First-principles data

When AgMg₂GaTe₄(101) (I4̄2m) (terminated by a half layer of Ag, with Te beneath) is calculated with r²SCAN+rVV10, the surface energy per unit area is 0.5 J m⁻².